DFT results

K2InBiCl6 [R3] was studied in DFT-PBEsol, where its conduction-band effective mass equals 0.76 m_e.

ZnPt2Si2 [C2/m] was studied in DFT-PBEsol, where its electron-phonon resistivity at 300 K equals 23.3 μΩ·cm.

Within DFT (LDA), CoGa2Al6 [P-62m] is found to have a heat of formation of -0.21 eV per atom.

Within SCAN, NbW2Mo2C5 [P3m1] is found to have a DOS within ~0.2 eV of EF of 0.274 states/eV per atom.

Within rVV10, V2SSeTe2 [R3m] is found to have a DOS within ~0.2 eV of EF of 0.545 states/eV per atom, a DOS spin polarization near EF of -62.75 % and a maximum local spin moment of 0.864 Bohr magnetons.

Ra2Ba3SrSe6 [Cm] was studied in DFT-HSE06, where its heat of formation equals -2.22 eV per atom.

SnAuAgIn [P4_2/mmc] was studied in DFT-PBEsol, where its min. optical phonon freq. at Γ (imag. as negative) equals 12.00 cm-1.

VMnAl2 [F-43m] (-1% uniaxial deformation along [110]) was studied in PET-OMat-S (machine-learned potential), where its energy difference ΔE with respect to the unstrained lattice equals 0.560 meV/atom and its tension-positive uniaxial stress equals -1.391 GPa.